First-principles data

r²SCAN+rVV10 gives the reaction O-H* + InMe3 → O-InMe2* + CH4 (InMe3 = trimethylindium) at a full inhibitor layer of butanethiol (bound by BuSH + OH* → C4H9S* + H2O; 3.3 per nm²) on amorphous HfO₂ film surface with an areal OH density of 6.7/nm² (1.19 nm² cell) (remark: not checked against measurements; one patch of a glass that a learned potential made) an E_TS relative to the separated reactants of -0.30 eV, a transition-state energy relative to the adsorbed state of 0.66 eV, a transition-state destabilization by the inhibitor (positive if raised), inhibited minus uninhibited surface at their respective best sites of 0.53 eV, a reaction energy from the separated reactants to the adsorbed products of -2.22 eV and an overall reaction energy, separated reactants to separated products of -2.08 eV.
transition-state theory on optB88-vdW//r²SCAN+rVV10 predicts that tetrakis(tert-butoxo)hafnium adsorbed on TiN(111), with a full layer of NH in the places of the next N (1.47 nm² cell) (remark: not checked against measurements) has an Arrhenius desorption activation energy of the intact molecule at 250 °C of 1.18 eV, a log10 of the rate coefficient for molecular desorption in s⁻¹ at 150 °C of 5.8, a log10 of the rate coefficient for molecular desorption in s⁻¹ at 250 °C of 8.5, a log10 of the rate coefficient for molecular desorption in s⁻¹ at 350 °C of 10.3 and a log10 of the rate coefficient for molecular desorption in s⁻¹ at 450 °C of 11.6.